PBEsol, Reuss's bound at 300 K run on Rh4Pt2Al7 (R-3m) finished: Reuss lower bound on the bulk modulus at T = 300 K from GGA-PBEsol = 182 GPa
r2SCAN+U run on trigonal FeO(OH) (iron oxyhydroxide) (P31m) finished: formation energy = -1.47 eV per atom; vs measured: FeO(OH) (goethite, Pnma): formation enthalpy -568.2 kJ/mol (298 K)
r²SCAN run on La2InGa2 (Pmmm) finished: ρ_calc = 6.56 g/cc, signed distance to the hull of all other phases (positive above) = 26 meV per atom, cohesive energy = 3.91 eV per atom, density of states at the Fermi level = 0.65 per eV per atom
HSE06 run on monoclinic Zr2BaO5 (C2/m) finished: computed Eg (direct) = 5.00 eV
r2SCAN+U run on K2Fe3O2F7 (C2) finished: net spin moment = 0.00 μB/atom
PBE run on orthorhombic ScGdF6 (Imma) finished: volume = 24.0 Å³ per atom
r2SCAN with spin-orbit coupling run on Cs4Pb9 (I4mm) finished: valence-band-edge spin splitting calculated with r²SCAN = 0.000 meV, valence-band-edge Rashba constant calculated with r²SCAN = 0.04 eV Å, r2SCAN spin splitting at the conduction band minimum = 33 meV, CBM Rashba splitting parameter calculated with r²SCAN = 0.20 eV Å, proportion of conduction band edge spin polarization along one axis, r2SCAN meta-GGA = 50 %
PBE run on hexagonal WTi4Si3 (P-6c2), spin polarization neglected finished: volume = 15.4 Å³ per atom